{"compound": "otherwise H-passivated (110) surface of Si", "system": "band of the Si-H stretch of SiH bonded to three Si (2 modes per cell) at the reacting site before the step AsH3(g) → AsH2* + H* (at two bonded surface atoms (bare Si and bare Si)), 1.3 nm² cell", "method": "r2SCAN+rVV10", "harmonic wavenumber (intensity-weighted mean) [cm-1]": 2141, "anharmonic wavenumber (Morse estimate) [cm-1]": 2060, "harmonic wavenumber with D in place of H [cm-1]": 1539}
{"compound": "(101) surface of α-cristobalite SiO2 with 4.9 Q³ silanols/nm²", "system": "band of the bend of OH bonded to Si (the lower in wavenumber of 2 such; one mode per cell) at the reacting site before the step O-H* + SiPh(OMe)3 → O-SiPh(OMe)2* + MeOH, 1.6 nm² cell", "method": "r2SCAN+rVV10", "remark": "such values missed their lab check in r2SCAN+rVV10", "harmonic wavenumber [cm-1]": 905, "harmonic wavenumber with D in place of H [cm-1]": 660}